Relaxed structures from a DFT study of these cases:
- C on Si's site with added H near the interface of SiO2 on 4H-SiC(11-20)
- C on Si's site near the interface of SiO2 on 4H-SiC(11-20)

They can include metastable forms and reference structures, such as a clean host or a free molecule. Learned potentials proposed many of the starting structures, and made any amorphous part.

A periodic cell (C81H5O57Si105, charge +1), relaxed in r2SCAN:
248
Lattice="10.6618 0 0 0 10.0772 0 0.455 0.5969 26.1351" pbc="T T T"
C 8.103 2.118 0.53
Si 2.804 0.162 0.618
C 2.826 2.085 0.592
C 6.418 9.525 0.618
Si 8.119 0.217 0.712
Si 4.575 5.195 0.734
C 4.551 7.083 0.666
C 10.049 7.227 0.745
Si 6.341 7.629 0.667
Si 1.022 2.64 0.768
Si 6.332 2.73 0.778
C 0.936 4.537 0.791
C 6.341 4.601 0.847
Si 9.924 5.359 0.79
C 1.085 9.519 0.756
Si 1.175 7.675 0.887
Si 9.021 2.734 2.134
Si 0.124 0.177 2.221
Si 5.447 0.156 2.16
Si 3.698 2.675 2.188
C 7.269 7.115 2.235
Si 3.717 7.719 2.25
Si 9.047 7.777 2.234
C 3.673 9.624 2.199
C 9.013 9.663 2.232
C 5.462 2.046 2.271
C 0.12 2.062 2.265
C 3.69 4.558 2.26
C 9.03 4.625 2.28
Si 1.917 5.169 2.296
Si 7.253 5.232 2.338
C 1.982 7.039 2.377
Si 2.798 0.172 3.746
C 2.794 2.066 3.749
C 8.13 2.091 3.724
C 6.353 9.622 3.731
Si 8.124 0.197 3.754
Si 1.013 2.684 3.794
Si 6.352 2.693 3.788
C 1.027 4.566 3.834
Si 4.577 5.207 3.803
Si 9.919 5.219 3.806
C 4.609 7.104 3.783
C 9.915 7.118 3.791
Si 1.036 7.724 3.823
Si 6.375 7.734 3.769
C 1.026 9.614 3.766
C 6.35 4.581 3.875
Si 0.131 0.169 5.304
Si 5.455 0.185 5.276
C 0.123 2.06 5.326
C 5.457 2.085 5.323
Si 3.675 2.693 5.299
Si 9.016 2.689 5.281
C 9.02 4.576 5.327
C 7.249 7.106 5.33
Si 3.699 7.724 5.31
Si 9.022 7.735 5.316
C 3.686 9.618 5.296
C 9.011 9.623 5.299
C 3.708 4.581 5.361
Si 1.905 5.212 5.362
Si 7.269 5.21 5.396
C 1.92 7.104 5.356
Si 2.79 0.168 6.834
Si 8.129 0.169 6.829
C 2.781 2.066 6.836
C 8.124 2.053 6.829
C 4.597 7.1 6.85
Si 6.345 7.79 6.821
C 6.338 9.657 6.818
Si 6.351 2.631 6.87
Si 1.002 2.694 6.859
C 0.97 4.58 6.894
Si 4.604 5.206 6.911
Si 9.838 5.21 6.866
C 9.9 7.106 6.865
Si 1.024 7.728 6.872
C 1.013 9.62 6.852
C 6.468 4.567 7.073
C 5.44 2.05 8.393
C 10.776 2.088 8.406
Si 8.987 2.633 8.384
Si 3.66 2.681 8.374
C 3.663 4.57 8.389
C 8.774 4.568 8.391
C 7.237 4.68 8.397
Si 1.887 5.213 8.404
H 7.245 6.27 8.379
C 1.917 7.104 8.399
C 7.248 7.36 8.377
Si 3.693 7.724 8.376
Si 9.046 7.791 8.386
C 3.676 9.611 8.377
C 9.025 9.659 8.38
Si 5.444 10.242 8.376
Si 10.794 10.265 8.391
C 6.472 4.564 9.72
C 8.118 2.05 9.932
C 2.774 2.06 9.902
Si 6.346 2.628 9.922
C 0.979 4.581 9.921
Si 4.609 5.202 9.867
Si 9.846 5.208 9.917
C 4.604 7.096 9.893
C 9.908 7.104 9.908
Si 1.028 7.729 9.93
Si 6.351 7.787 9.933
C 1.005 9.624 9.93
C 6.333 9.656 9.931
Si 2.784 10.242 9.92
Si 8.124 10.242 9.929
Si 1 2.696 9.954
Si 3.661 2.687 11.428
C 3.719 4.568 11.418
Si 7.284 5.207 11.397
C 7.275 7.104 11.42
Si 3.704 7.711 11.429
C 5.441 2.088 11.476
C 10.77 2.079 11.512
Si 9.003 2.685 11.473
C 9.036 4.574 11.457
Si 1.924 5.217 11.455
C 1.927 7.108 11.453
Si 9.048 7.734 11.459
C 3.676 9.606 11.453
C 9.005 9.618 11.457
Si 5.434 10.266 11.465
Si 10.781 10.257 11.481
C 2.738 2.038 12.907
C 6.381 4.578 12.948
C 4.646 7.039 12.896
Si 6.38 7.737 12.949
C 8.083 2.048 12.993
Si 6.334 2.697 13.036
C 1.093 4.623 13.033
Si 4.598 5.164 12.985
Si 9.96 5.233 12.969
C 9.954 7.114 12.995
Si 1.075 7.745 13.015
C 0.998 9.621 13.011
C 6.302 9.633 12.985
Si 2.763 10.234 12.995
Si 8.081 10.227 12.995
Si 1.021 2.726 13.066
Si 3.569 2.595 14.437
Si 8.975 2.732 14.445
Si 3.857 7.681 14.403
C 9.04 4.611 14.464
Si 7.294 5.304 14.454
C 2.075 7.207 14.531
C 7.263 7.162 14.487
Si 9.022 7.704 14.527
C 3.72 9.523 14.486
C 8.988 9.559 14.471
Si 10.698 10.219 14.52
C 5.358 2.042 14.563
C 10.721 2.038 14.59
C 3.73 4.498 14.573
Si 1.997 5.328 14.594
Si 5.449 10.221 14.588
H 8.498 9.932 15.378
H 2.861 2.079 15.623
O 4.764 7.254 15.729
O 0.958 5.045 15.81
O 6.438 4.981 15.801
O 9.703 6.922 15.845
O 3.062 9.471 15.812
O 6.204 9.459 15.834
O 5.447 2.683 15.885
Si 10.014 5.311 15.913
O 0.563 9.464 15.867
O 8.443 2.342 15.96
O 0.33 2.428 15.998
Si 4.986 4.283 15.986
Si 6.299 7.811 15.976
Si 1.783 8.402 15.973
Si 9.673 2.802 16.951
O 9.594 4.425 17.212
O 4.376 4.632 17.422
O 6.951 7.463 17.421
O 1.654 7.593 17.351
O 9.667 2.062 18.347
Si 7.171 8.099 18.917
Si 4.553 4.297 18.991
Si 1.724 7.794 18.955
O 8.609 8.858 18.968
O 5.86 9.027 19.131
O 3.295 8.068 19.213
O 3.947 2.854 19.291
O 0.622 8.917 19.346
O 6.12 4.304 19.359
O 3.776 10.461 19.617
O 1.402 6.472 19.842
Si 9.312 2.106 19.923
O 3.771 5.369 19.886
Si 4.417 9.027 19.854
Si 9.829 9.201 20.003
O 7.205 7.062 20.148
Si 3.3 1.75 20.248
O 7.762 2.441 20.167
O 1.701 1.947 20.259
O 9.68 0.652 20.471
O 10.175 3.201 20.734
Si 6.874 3.687 20.655
Si 2.478 5.704 20.793
Si 1 2.964 21.304
O 7.743 4.852 21.341
O 1.782 4.375 21.375
O 9.721 8.391 21.389
O 4.601 8.641 21.412
Si 7.179 6.338 21.596
O 3.708 1.794 21.81
O 5.801 3.245 21.756
O 3.019 6.606 22.032
O 5.659 6.349 22.169
Si 4.414 7.362 22.385
Si 4.995 2.209 22.672
O 8.109 6.993 22.747
O 1.014 2.305 22.794
Si 8.987 8.345 22.819
O 5.894 0.921 22.991
O 7.992 9.574 23.139
Si 7.187 0.659 23.921
O 8.072 2.025 23.939
O 4.418 7.889 23.913
O 4.54 2.903 24.05
O 10.133 8.273 23.971
O 10.038 3.777 24.059
Si 0.858 3.137 24.167
O 2.224 4.028 24.354
O 7.583 4.561 24.46
Si 8.641 3.303 24.749
Si 3.642 3.672 25.126
Si 3.966 8.35 25.378
Si 10.305 8.979 25.404
O 6.475 10.468 25.386
Si 7.77 5.795 25.523
O 7.451 7.417 25.481
O 0.974 9.952 25.53
O 3.874 9.989 25.486
O 9.155 10.116 25.533
O 0.761 2.454 25.641
O 4.324 5.097 25.552
O 9.379 5.65 25.694
O 2.478 7.741 25.712
H 6.01 2.886 25.756
H 1.917 5.533 26.055

A periodic cell (C81H5O57Si105, charge +2, net moment 1 μB), relaxed in r2SCAN:
248
Lattice="10.6618 0 0 0 10.0772 0 0.455 0.5969 26.1351" pbc="T T T"
C 8.103 2.119 0.53
Si 2.807 0.168 0.615
C 2.827 2.087 0.59
C 6.418 9.525 0.614
Si 8.12 0.22 0.711
Si 4.574 5.196 0.73
C 4.55 7.084 0.666
C 10.048 7.227 0.747
Si 6.341 7.628 0.665
Si 1.023 2.64 0.764
Si 6.331 2.731 0.774
C 0.936 4.537 0.79
C 6.34 4.602 0.845
Si 9.922 5.357 0.788
C 1.084 9.522 0.751
Si 1.172 7.668 0.889
Si 9.021 2.733 2.131
Si 0.122 0.176 2.226
Si 5.448 0.158 2.158
Si 3.698 2.676 2.186
C 7.269 7.114 2.235
Si 3.719 7.721 2.248
Si 9.044 7.776 2.235
C 3.673 9.624 2.198
C 9.013 9.663 2.234
C 5.462 2.047 2.271
C 0.121 2.06 2.264
C 3.689 4.56 2.26
C 9.03 4.624 2.28
Si 1.916 5.169 2.293
Si 7.252 5.232 2.334
C 1.982 7.041 2.379
Si 2.8 0.173 3.745
C 2.795 2.067 3.75
C 8.13 2.091 3.725
C 6.353 9.622 3.731
Si 8.123 0.198 3.754
Si 1.014 2.684 3.792
Si 6.352 2.694 3.786
C 1.027 4.566 3.834
Si 4.577 5.208 3.801
Si 9.919 5.218 3.804
C 4.608 7.105 3.784
C 9.915 7.117 3.792
Si 1.036 7.724 3.825
Si 6.375 7.734 3.768
C 1.027 9.613 3.767
C 6.35 4.581 3.875
Si 0.131 0.17 5.304
Si 5.455 0.185 5.275
C 0.123 2.06 5.327
C 5.457 2.085 5.324
Si 3.676 2.694 5.297
Si 9.017 2.69 5.279
C 9.02 4.576 5.328
C 7.249 7.106 5.331
Si 3.699 7.725 5.309
Si 9.021 7.735 5.316
C 3.687 9.618 5.298
C 9.012 9.623 5.3
C 3.709 4.582 5.362
Si 1.906 5.213 5.36
Si 7.269 5.21 5.393
C 1.92 7.105 5.359
Si 2.791 0.169 6.832
Si 8.129 0.17 6.829
C 2.781 2.066 6.837
C 8.124 2.053 6.831
Si 6.345 7.79 6.821
C 6.339 9.657 6.82
Si 6.352 2.631 6.867
Si 1.003 2.696 6.857
C 0.97 4.581 6.896
Si 4.604 5.207 6.909
Si 9.839 5.211 6.863
C 4.598 7.101 6.853
C 9.9 7.107 6.867
Si 1.024 7.729 6.871
C 1.013 9.62 6.854
C 6.47 4.568 7.075
C 5.439 2.05 8.394
C 10.775 2.09 8.408
Si 8.987 2.635 8.381
Si 3.659 2.683 8.37
C 3.663 4.572 8.392
C 8.774 4.569 8.393
C 7.238 4.682 8.393
Si 1.887 5.215 8.401
H 7.245 6.27 8.379
C 1.917 7.105 8.403
C 7.249 7.36 8.38
Si 3.693 7.725 8.375
Si 9.046 7.792 8.385
C 3.676 9.612 8.38
C 9.026 9.66 8.383
Si 5.444 10.242 8.375
Si 10.794 10.267 8.389
C 6.471 4.564 9.723
C 2.771 2.062 9.902
C 8.117 2.05 9.935
Si 6.346 2.632 9.914
C 0.978 4.583 9.924
Si 4.61 5.206 9.863
Si 9.845 5.211 9.915
C 4.604 7.098 9.897
C 9.908 7.105 9.911
Si 1.028 7.731 9.929
Si 6.352 7.787 9.933
C 1.006 9.627 9.933
C 6.334 9.656 9.934
Si 2.783 10.243 9.918
Si 8.125 10.243 9.928
Si 0.997 2.7 9.95
Si 3.657 2.693 11.418
C 3.719 4.572 11.42
Si 7.286 5.208 11.391
C 7.277 7.103 11.425
Si 3.704 7.713 11.428
C 5.435 2.086 11.474
C 10.768 2.082 11.518
Si 9 2.689 11.469
C 9.036 4.575 11.462
Si 1.922 5.222 11.452
C 1.929 7.111 11.457
Si 9.051 7.734 11.46
C 3.677 9.608 11.459
C 9.006 9.619 11.461
Si 5.435 10.262 11.463
Si 10.782 10.258 11.48
C 2.74 2.042 12.907
C 4.648 7.045 12.902
C 8.073 2.045 13.007
Si 6.331 2.703 13.003
C 1.096 4.629 13.036
C 6.378 4.575 12.953
Si 4.6 5.169 12.979
Si 9.962 5.238 12.971
C 9.957 7.118 13.001
Si 6.388 7.731 12.953
Si 1.077 7.751 13.014
C 1.001 9.626 13.014
C 6.308 9.629 12.987
Si 2.765 10.239 12.992
Si 8.089 10.223 12.998
Si 1.013 2.734 13.065
Si 3.544 2.617 14.43
Si 3.872 7.675 14.416
Si 8.976 2.737 14.454
C 9.045 4.613 14.469
Si 7.303 5.299 14.458
C 2.085 7.223 14.536
C 7.265 7.155 14.496
Si 9.027 7.703 14.534
C 3.717 9.541 14.504
C 8.991 9.559 14.477
Si 10.702 10.222 14.524
C 5.362 2.027 14.601
C 10.723 2.042 14.591
C 3.733 4.503 14.576
Si 1.995 5.338 14.594
Si 5.486 10.197 14.594
H 8.506 9.935 15.387
H 2.875 2.089 15.634
O 4.77 7.248 15.742
O 6.444 4.956 15.804
O 0.965 5.058 15.814
O 9.711 6.926 15.85
O 6.215 9.444 15.848
O 3.071 9.487 15.808
O 5.483 2.675 15.854
Si 10.018 5.315 15.924
O 0.572 9.478 15.872
O 8.448 2.343 15.967
O 0.334 2.438 15.991
Si 4.978 4.304 15.989
Si 6.313 7.795 15.996
Si 1.784 8.411 15.987
Si 9.68 2.801 16.962
O 9.6 4.425 17.217
O 4.366 4.6 17.424
O 6.962 7.44 17.432
O 1.665 7.598 17.355
O 9.68 2.054 18.349
Si 7.175 8.089 18.932
Si 4.551 4.282 19.006
Si 1.728 7.79 18.968
O 8.612 8.847 18.969
O 5.86 9.015 19.122
O 3.3 8.058 19.216
O 3.951 2.835 19.292
O 0.623 8.913 19.346
O 6.121 4.301 19.353
O 3.775 10.448 19.62
O 1.401 6.465 19.843
Si 9.315 2.099 19.928
O 3.764 5.359 19.883
Si 4.422 9.017 19.859
Si 9.83 9.193 20.008
O 7.763 2.438 20.152
O 7.204 7.057 20.163
Si 3.298 1.736 20.255
O 1.7 1.941 20.259
O 9.677 0.644 20.473
O 10.175 3.195 20.737
Si 6.876 3.681 20.652
Si 2.475 5.697 20.798
Si 1 2.957 21.307
O 7.744 4.843 21.343
O 1.782 4.368 21.378
O 9.722 8.381 21.391
O 4.615 8.629 21.413
Si 7.181 6.327 21.609
O 5.796 3.235 21.744
O 3.705 1.785 21.815
O 3.021 6.602 22.031
O 5.661 6.335 22.18
Si 4.417 7.352 22.388
Si 4.995 2.204 22.671
O 1.014 2.298 22.797
O 8.113 6.983 22.757
Si 8.988 8.338 22.822
O 5.894 0.917 22.989
O 7.995 9.567 23.143
Si 7.188 0.655 23.917
O 8.073 2.021 23.938
O 4.417 7.886 23.914
O 4.545 2.905 24.047
O 10.137 8.27 23.973
O 10.039 3.777 24.058
Si 0.858 3.135 24.165
O 2.223 4.027 24.354
O 7.581 4.558 24.459
Si 8.641 3.302 24.743
Si 3.643 3.674 25.12
Si 3.965 8.351 25.376
Si 10.3 8.972 25.405
O 6.477 10.467 25.386
Si 7.77 5.795 25.518
O 7.452 7.418 25.481
O 0.974 9.955 25.54
O 3.873 9.99 25.485
O 9.163 10.119 25.536
O 0.76 2.452 25.641
O 4.322 5.099 25.55
O 9.379 5.651 25.692
O 2.475 7.745 25.712
H 6.009 2.882 25.754
H 1.916 5.532 26.053

A periodic cell (C81H5O57Si105, charge -1), relaxed in r2SCAN:
248
Lattice="10.6618 0 0 0 10.0772 0 0.455 0.5969 26.1351" pbc="T T T"
C 8.104 2.121 0.531
Si 2.805 0.162 0.63
C 2.825 2.086 0.593
C 6.419 9.526 0.623
Si 8.12 0.217 0.723
Si 4.575 5.196 0.743
C 4.553 7.085 0.668
C 10.05 7.228 0.747
Si 6.346 7.629 0.679
Si 1.02 2.642 0.783
Si 6.331 2.733 0.786
C 0.935 4.538 0.794
C 6.341 4.604 0.847
Si 9.922 5.358 0.806
C 1.086 9.521 0.76
Si 1.176 7.675 0.898
Si 0.126 0.177 2.234
Si 5.449 0.157 2.173
Si 3.698 2.676 2.201
Si 9.02 2.736 2.154
C 7.271 7.114 2.233
Si 9.047 7.776 2.248
C 3.674 9.625 2.199
C 9.014 9.664 2.232
C 5.462 2.047 2.267
C 0.119 2.062 2.27
C 3.688 4.56 2.259
C 9.03 4.627 2.286
Si 1.915 5.169 2.309
Si 3.72 7.72 2.264
Si 7.251 5.233 2.352
C 1.983 7.04 2.378
C 2.793 2.067 3.747
C 8.131 2.093 3.726
C 6.355 9.622 3.725
Si 2.799 0.173 3.758
Si 8.125 0.199 3.769
Si 1.013 2.686 3.809
Si 6.349 2.695 3.801
C 1.025 4.568 3.837
Si 4.581 5.208 3.814
Si 9.914 5.22 3.829
C 4.612 7.106 3.783
C 9.917 7.119 3.791
Si 1.036 7.724 3.837
Si 6.382 7.736 3.787
C 1.027 9.614 3.767
C 6.351 4.584 3.868
Si 0.13 0.171 5.318
Si 5.456 0.19 5.28
C 0.127 2.062 5.331
C 5.454 2.071 5.31
Si 3.688 2.696 5.306
Si 9.013 2.695 5.305
C 9.018 4.582 5.338
C 7.251 7.112 5.326
Si 3.705 7.726 5.327
Si 9.019 7.734 5.332
C 3.687 9.617 5.292
C 9.014 9.624 5.3
C 3.707 4.584 5.355
Si 1.912 5.212 5.373
Si 7.251 5.212 5.426
C 1.923 7.105 5.356
Si 2.798 0.17 6.84
Si 8.125 0.171 6.844
C 8.128 2.048 6.83
C 2.791 2.068 6.835
C 4.599 7.107 6.848
C 6.333 9.663 6.802
Si 1.013 2.696 6.873
Si 6.352 2.657 6.867
C 0.985 4.583 6.893
Si 4.638 5.208 6.908
Si 9.839 5.211 6.9
C 9.906 7.112 6.864
Si 1.019 7.728 6.878
Si 6.373 7.78 6.869
C 1.023 9.618 6.851
C 6.435 4.516 7.013
Si 10.803 0.192 8.392
C 5.447 2.044 8.394
C 10.799 2.073 8.407
Si 3.683 2.686 8.377
Si 9.004 2.658 8.386
C 8.854 4.514 8.393
C 3.681 4.574 8.391
C 7.241 4.76 8.402
Si 1.906 5.212 8.406
H 7.243 5.87 8.399
C 1.92 7.105 8.4
C 7.253 7.414 8.374
Si 3.701 7.723 8.377
Si 8.997 7.78 8.385
C 3.682 9.611 8.377
C 9.049 9.666 8.38
Si 5.459 10.243 8.378
C 6.438 4.508 9.788
C 8.123 2.043 9.932
C 2.785 2.062 9.905
Si 1.01 2.698 9.945
Si 6.346 2.652 9.931
C 0.993 4.583 9.925
Si 4.643 5.202 9.875
Si 9.848 5.208 9.887
C 4.605 7.101 9.894
C 9.914 7.108 9.907
Si 1.022 7.729 9.925
Si 6.379 7.777 9.884
C 1.016 9.623 9.933
C 6.328 9.663 9.947
Si 2.792 10.243 9.917
Si 8.121 10.243 9.915
Si 3.672 2.688 11.427
C 3.717 4.569 11.427
C 9.034 4.577 11.449
Si 1.93 5.216 11.448
Si 7.265 5.207 11.375
C 7.277 7.108 11.422
Si 3.711 7.711 11.413
Si 9.046 7.732 11.443
C 5.436 2.073 11.495
C 10.772 2.081 11.511
Si 9 2.689 11.452
C 1.931 7.107 11.453
C 3.677 9.603 11.458
C 9.008 9.617 11.455
Si 5.436 10.269 11.465
Si 10.78 10.258 11.47
C 2.735 2.038 12.911
Si 9.954 5.233 12.949
C 4.65 7.039 12.895
Si 6.387 7.738 12.932
C 8.082 2.048 12.992
Si 6.33 2.697 13.028
C 1.09 4.624 13.034
C 6.381 4.579 12.962
Si 4.601 5.164 12.976
C 9.956 7.113 12.995
Si 1.074 7.744 13.001
C 0.999 9.621 13.011
C 6.305 9.63 12.991
Si 2.766 10.234 12.986
Si 8.083 10.226 12.981
Si 1.02 2.727 13.054
Si 3.568 2.595 14.431
Si 8.972 2.732 14.432
Si 7.289 5.304 14.449
Si 3.861 7.681 14.39
C 9.039 4.612 14.462
C 2.077 7.208 14.529
C 7.264 7.162 14.488
Si 9.023 7.704 14.514
C 3.724 9.524 14.483
C 8.989 9.559 14.466
Si 10.698 10.218 14.509
C 5.358 2.043 14.566
C 10.718 2.038 14.585
C 3.728 4.499 14.576
Si 1.994 5.327 14.582
Si 5.454 10.222 14.578
H 8.496 9.932 15.371
H 2.869 2.087 15.627
O 4.761 7.259 15.732
O 6.439 4.992 15.814
O 0.959 5.054 15.812
O 9.701 6.927 15.847
O 3.062 9.475 15.814
O 6.2 9.463 15.841
O 5.454 2.688 15.893
Si 10.013 5.316 15.897
O 0.562 9.469 15.867
O 8.444 2.348 15.96
O 0.333 2.428 16
Si 4.988 4.286 15.972
Si 6.299 7.814 15.959
Si 1.784 8.406 15.952
Si 9.676 2.813 16.935
O 9.6 4.434 17.211
O 1.658 7.607 17.347
O 4.379 4.631 17.421
O 6.94 7.476 17.424
O 9.665 2.08 18.344
Si 1.729 7.798 18.942
Si 7.167 8.11 18.908
Si 4.561 4.295 18.98
O 8.609 8.867 18.975
O 5.864 9.047 19.147
O 3.302 8.059 19.221
O 3.976 2.843 19.295
O 6.126 4.314 19.363
O 0.628 8.92 19.354
O 3.75 10.454 19.621
O 1.406 6.476 19.834
Si 9.317 2.119 19.915
O 3.77 5.354 19.887
Si 4.415 9.03 19.857
Si 9.833 9.21 20.002
O 7.2 7.072 20.143
O 7.767 2.45 20.177
Si 3.307 1.755 20.251
O 1.71 1.972 20.261
O 9.689 0.664 20.463
O 10.178 3.211 20.735
Si 6.876 3.697 20.66
Si 2.48 5.711 20.787
Si 1 2.978 21.311
O 7.743 4.866 21.341
O 1.774 4.394 21.382
O 9.729 8.407 21.393
O 4.599 8.653 21.418
Si 7.178 6.353 21.593
O 3.72 1.793 21.81
O 5.802 3.256 21.76
O 3.021 6.617 22.023
O 5.659 6.362 22.165
Si 4.413 7.374 22.392
Si 5.001 2.217 22.682
O 8.111 7.011 22.735
O 1.018 2.315 22.797
Si 8.991 8.361 22.825
O 5.906 0.933 22.992
O 7.996 9.591 23.129
Si 7.198 0.671 23.933
O 8.079 2.038 23.936
O 4.411 7.896 23.915
O 4.535 2.911 24.048
O 10.133 8.285 23.973
O 10.041 3.78 24.056
Si 0.861 3.146 24.177
O 2.229 4.033 24.348
O 7.593 4.572 24.456
Si 8.646 3.311 24.766
Si 3.641 3.675 25.141
Si 3.967 8.353 25.393
Si 10.302 8.982 25.418
O 6.478 10.472 25.384
O 4.326 5.101 25.549
Si 7.771 5.797 25.537
O 7.452 7.42 25.478
O 0.967 9.96 25.532
O 3.874 9.994 25.485
O 9.147 10.119 25.529
O 0.764 2.461 25.643
O 9.382 5.65 25.699
O 2.475 7.748 25.709
H 6.02 2.9 25.75
H 1.917 5.536 26.061

A periodic cell (C81H5O57Si105, charge +1), relaxed in HSE06:
248
Lattice="10.6618 0 0 0 10.0772 0 0.455 0.5969 26.1351" pbc="T T T"
Si 2.799 0.151 0.634
C 2.828 2.075 0.604
C 8.103 2.113 0.554
C 6.414 9.519 0.627
Si 8.116 0.209 0.733
C 4.549 7.074 0.678
Si 6.34 7.619 0.685
Si 1.026 2.634 0.78
Si 6.332 2.725 0.797
C 0.937 4.53 0.81
Si 4.574 5.188 0.755
Si 9.924 5.352 0.814
C 10.049 7.22 0.761
C 1.077 9.512 0.763
C 6.339 4.594 0.875
Si 1.174 7.669 0.905
Si 9.021 2.726 2.15
Si 5.446 0.146 2.171
Si 0.124 0.169 2.232
Si 3.697 2.665 2.2
C 7.271 7.108 2.249
Si 9.047 7.771 2.248
C 3.672 9.616 2.21
C 9.013 9.656 2.248
C 5.46 2.036 2.285
C 0.119 2.054 2.276
C 3.689 4.55 2.277
C 9.03 4.617 2.3
Si 1.917 5.161 2.311
Si 3.717 7.712 2.26
Si 7.255 5.226 2.359
C 1.983 7.031 2.391
C 8.128 2.084 3.734
C 6.352 9.616 3.739
Si 2.797 0.165 3.754
Si 8.123 0.191 3.765
C 2.792 2.059 3.757
Si 1.012 2.677 3.802
Si 6.35 2.686 3.797
C 1.027 4.559 3.846
Si 4.577 5.201 3.814
Si 9.921 5.213 3.819
C 4.61 7.098 3.791
C 9.917 7.111 3.801
Si 1.036 7.718 3.833
Si 6.376 7.728 3.779
C 1.025 9.607 3.774
C 6.349 4.575 3.891
Si 0.13 0.164 5.308
Si 5.453 0.181 5.279
C 0.12 2.054 5.332
C 5.454 2.08 5.329
Si 3.674 2.688 5.303
Si 9.015 2.684 5.287
C 9.019 4.571 5.335
C 7.251 7.1 5.337
Si 3.699 7.719 5.314
Si 9.022 7.729 5.322
C 3.685 9.612 5.3
C 9.011 9.617 5.305
C 3.708 4.576 5.368
Si 1.906 5.207 5.37
Si 7.27 5.204 5.407
C 1.921 7.099 5.363
Si 2.789 0.164 6.834
Si 8.127 0.165 6.831
C 8.122 2.048 6.831
C 2.778 2.061 6.836
Si 6.345 7.789 6.823
C 6.337 9.655 6.818
Si 6.35 2.624 6.871
Si 1.001 2.69 6.861
C 0.968 4.576 6.897
Si 4.607 5.201 6.914
Si 9.836 5.205 6.871
C 4.6 7.095 6.851
C 9.901 7.101 6.868
Si 1.024 7.723 6.874
C 1.012 9.615 6.853
C 6.472 4.563 7.082
C 5.437 2.046 8.391
C 10.774 2.086 8.404
Si 8.985 2.628 8.382
Si 3.658 2.678 8.371
C 3.663 4.567 8.388
C 8.766 4.565 8.391
C 7.236 4.663 8.396
Si 1.887 5.21 8.402
H 7.247 6.277 8.377
C 1.919 7.1 8.398
C 7.25 7.36 8.375
Si 3.694 7.721 8.373
Si 9.046 7.791 8.384
C 3.675 9.607 8.374
C 9.026 9.658 8.378
Si 5.442 10.239 8.373
Si 10.793 10.264 8.387
C 6.476 4.562 9.71
C 8.116 2.046 9.927
C 2.771 2.058 9.894
Si 6.344 2.624 9.916
Si 0.998 2.694 9.949
C 0.977 4.579 9.916
Si 4.612 5.2 9.861
Si 9.844 5.206 9.91
C 4.606 7.093 9.886
C 9.909 7.101 9.901
Si 1.027 7.727 9.924
Si 6.352 7.788 9.927
C 1.004 9.622 9.923
C 6.332 9.656 9.924
Si 2.782 10.24 9.913
Si 8.123 10.24 9.922
Si 3.658 2.686 11.417
C 3.719 4.567 11.408
C 9.036 4.571 11.448
Si 1.924 5.216 11.444
Si 7.284 5.205 11.386
C 1.929 7.106 11.444
C 7.277 7.101 11.41
Si 3.705 7.709 11.418
Si 9.049 7.732 11.448
C 3.676 9.604 11.442
C 9.004 9.616 11.446
C 5.438 2.088 11.465
C 10.766 2.078 11.503
Si 9.001 2.683 11.464
Si 5.432 10.266 11.453
Si 10.779 10.255 11.469
C 2.733 2.037 12.892
C 6.38 4.577 12.932
C 4.649 7.037 12.881
Si 6.381 7.738 12.936
C 8.08 2.046 12.982
Si 6.332 2.696 13.021
C 1.094 4.622 13.019
Si 4.598 5.163 12.972
Si 9.961 5.233 12.954
C 9.957 7.113 12.981
Si 1.077 7.745 13.002
C 0.998 9.621 12.995
C 6.301 9.633 12.969
Si 2.763 10.233 12.98
Si 8.08 10.226 12.98
Si 1.017 2.724 13.053
Si 3.569 2.597 14.415
Si 8.978 2.733 14.43
C 9.038 4.613 14.446
Si 7.292 5.308 14.437
Si 3.86 7.686 14.384
C 5.357 2.047 14.544
C 2.079 7.21 14.516
C 7.263 7.165 14.474
Si 9.023 7.703 14.508
C 3.713 9.528 14.473
C 8.988 9.559 14.452
Si 10.697 10.22 14.499
C 10.723 2.042 14.579
C 3.729 4.498 14.556
Si 1.999 5.331 14.574
Si 5.444 10.224 14.564
H 8.496 9.931 15.359
H 2.87 2.084 15.608
O 4.765 7.267 15.71
O 5.452 2.683 15.847
O 6.431 4.986 15.779
O 0.958 5.056 15.787
O 9.702 6.924 15.822
O 0.563 9.465 15.841
O 3.06 9.478 15.779
O 6.205 9.467 15.806
O 8.456 2.347 15.947
Si 10.016 5.317 15.889
O 0.333 2.439 15.963
Si 4.988 4.277 15.966
Si 6.298 7.824 15.959
Si 1.786 8.41 15.954
Si 9.688 2.815 16.928
O 9.602 4.435 17.188
O 1.663 7.622 17.342
O 4.382 4.61 17.405
O 6.939 7.494 17.411
O 9.696 2.09 18.329
Si 1.708 7.808 18.948
Si 7.151 8.117 18.912
Si 4.543 4.293 18.978
O 8.587 8.874 18.976
O 5.836 9.034 19.136
O 3.275 8.074 19.232
O 3.973 2.837 19.283
O 0.597 8.921 19.334
O 6.1 4.334 19.372
O 3.745 10.462 19.63
O 1.381 6.486 19.828
Si 9.319 2.133 19.899
O 3.725 5.35 19.853
Si 4.397 9.035 19.864
Si 9.813 9.22 19.999
O 7.772 2.486 20.122
O 7.189 7.075 20.134
Si 3.307 1.763 20.256
O 1.715 1.989 20.273
O 9.668 0.676 20.442
Si 6.876 3.709 20.648
O 10.176 3.214 20.731
Si 2.457 5.72 20.776
Si 0.996 2.993 21.313
O 7.735 4.879 21.334
O 1.754 4.413 21.389
O 9.721 8.437 21.4
O 4.588 8.66 21.422
Si 7.171 6.363 21.585
O 3.731 1.811 21.811
O 5.835 3.237 21.764
O 3.018 6.619 22.006
O 5.655 6.376 22.163
Si 4.402 7.375 22.384
Si 5.011 2.222 22.683
O 8.104 7.022 22.727
O 1.014 2.334 22.801
Si 8.986 8.367 22.826
O 5.899 0.936 23.025
O 7.993 9.588 23.165
O 4.39 7.881 23.919
Si 7.191 0.667 23.952
O 8.08 2.025 23.977
O 10.125 8.28 23.983
O 4.543 2.923 24.051
O 10.039 3.776 24.09
Si 0.86 3.145 24.184
O 2.225 4.03 24.382
O 7.586 4.554 24.494
Si 8.647 3.303 24.784
Si 3.645 3.669 25.143
Si 3.957 8.34 25.39
Si 10.302 8.973 25.42
O 6.483 10.468 25.414
O 7.449 7.4 25.506
O 3.871 9.976 25.506
O 4.325 5.088 25.578
Si 7.771 5.784 25.557
O 0.968 9.944 25.558
O 9.152 10.106 25.558
O 0.768 2.451 25.653
O 9.378 5.637 25.725
O 2.473 7.734 25.731
H 6.008 2.888 25.771
H 1.914 5.529 26.074
